Computed values

compound	symmetry	case	functional	result
Sb2TeCl	R-3m	-	r²SCAN+rVV10	volume 32.3 Å3/atom
TiSn2O6	P42/mnm	-	hybrid DFT (HSE06)	volume 11.4 Å3/atom
(01-12) As3Se2 surface	R-3m	-	r²SCAN+rVV10	E_surf 0.09 J/m²
BaSrNBr	R-3m	-	hybrid DFT (HSE06)	formation energy -1.31 eV/atom
CuHgTeI	Pmma	-	DFT (r2SCAN)	total magnetic moment per atom 0.00 Bohr magnetons per atom
CaCuSF	P4/nmm	temperature: 300, bands: hse06, carriers: electrons, doping: 19	AMSET (r²SCAN's bands fitted to HSE06's, without spin-orbit coupling)	electron mobility at room temperature (AMSET) 61 cm² V⁻¹ s⁻¹; μe (AMSET, 300 K, second-best axis) 69 cm² V⁻¹ s⁻¹; ratio of POP to total scattering rate for electrons in the pristine crystal at room temperature 99 %; inverse electron lifetime due to polar phonons in the impurity-free crystal at room temperature 75.5 per ps; electron mobility at n = 10¹⁹ cm⁻³ and 300 K (AMSET) 84 cm² V⁻¹ s⁻¹; σ (AMSET, ne = 10¹⁹ cm⁻³, T = 300 K) 134 S/cm
Mg2CdZnS4	Pmn21	-	DFT (r2SCAN)	rigidity modulus 22 GPa; Young's modulus E 60 GPa
Cu3SiTe4	I-42m	-	r²SCAN+rVV10, from the optical spectrum	free-carrier plasma energy 3.19 eV
NiIrO4	Cmmm	-	Meep, on r²SCAN+U	wire grid polarizer contrast ratio at 248 nm 12.7 dB; optical transmission through the wire-grid polarizer (WGP) at 248 nm 54 %
La6FeSn2	Fm-3m	-	DFT (r2SCAN)	total magnetic moment per atom 0.00 Bohr magnetons per atom
CaHfIr	P4/nmm	-	DFT (r2SCAN)	formation energy -0.68 eV/atom
CaCu2S2	P-3m1	-	DD-r²SCANH with spin-orbit coupling	excess of the smallest direct bandgap over the fundamental bandgap at the DD-r2SCANH level 0.00 eV
LaRhSe3	Pnma	-	DFT (r2SCAN)	total magnetic moment per atom 0.00 Bohr magnetons per atom
SrMnTeO6	P312	-	r²SCAN, with HSE06's ε∞	max. Gamma-point phonon frequency (incl. LO/TO splitting) 729 cm⁻¹; birefringence Δn at zero frequency 0.829
InGa7N8	Cm	-	r²SCAN+rVV10	crystal density 6.30 g cm⁻³; formation energy with respect to competing phases 29 meV/atom; atomization energy per atom 4.50 eV/atom
ZrTi3N4	Cmmm	-	DFT (PBEsol)	ωln 32.6 meV; clean-limit London penetration depth 35 nm; intrinsic coherence length ξ0 56 nm; relative spread of the superconducting gap Δk across the Fermi surface 39 %; product λ⟨ω²⟩ of EPC constant and mean square phonon frequency 1183 meV²
Ti3SnO8	Immm	-	hybrid DFT (HSE06)	total magnetic moment per atom 0.00 Bohr magnetons per atom
As2TeSe2	R3m	-	r²SCAN+rVV10	rigidity modulus 22 GPa; Young's modulus E 56 GPa
Zn3BeTe4	I-42m	temperature: 300, mass of: Be, mass: 65.4	Boltzmann equation in r²SCAN+rVV10, with Be's mass set to 65.4	wave-like tunneling fraction of the lattice thermal conductivity at room temperature from the Boltzmann transport equation in r2SCAN with the mass of one element altered 0.85 %; four-phonon contribution to the total scattering rate of heat-carrying phonons at room temperature with one element's mass modified (BTE, r2SCAN) 15.0 %; phonon mean free path at 50% cumulative lattice thermal conductivity at room temperature (BTE, r2SCAN, one element's mass changed) 256.9 nm; BTE-calculated LTC along the a axis at room temperature using r2SCAN with one element assigned a different mass 16.01 W/(m K); b-axis lattice thermal conductivity at room temperature (BTE, r2SCAN) with the atomic mass of one element changed 16.01 W/(m K); lattice thermal conductivity along the c axis at room temperature (BTE, r2SCAN, one element's mass modified) 15.18 W/(m K)
CaCd2O3	Cmcm	-	Boltzmann equation in r²SCAN	relative coherence contribution to the lattice thermal conductivity at room temperature (BTE, r2SCAN) 1.91 %; lattice thermal conductivity anisotropy ratio κ_max/κ_min at room temperature (BTE, r2SCAN) 2.38; lattice thermal conductivity along the least conductive direction at room temperature (BTE, r2SCAN) 7.92 W/(m K); average phonon broadening relative to mode frequency at room temperature from the BTE with the r2SCAN functional 2.69 %; isotropic average of the lattice thermal conductivity at room temperature at the r2SCAN level 11.6 W/(m K)
(105) Pt4Au5 surface	I4/mmm	-	r²SCAN+rVV10	E_surf 1.69 J/m²
Lu3ScO6	R-3	-	DFT (r2SCAN)	largest principal value of the r2SCAN BTE lattice thermal conductivity tensor at room temperature 13.59 W/(m K)
Zr3P	P42/n	(411) surface	DFT (r2SCAN)	E_surf 1.85 J/m²
(10-12) Ti4PN3 surface	P63/mmc	-	DFT (r2SCAN)	E_surf 1.97 J/m²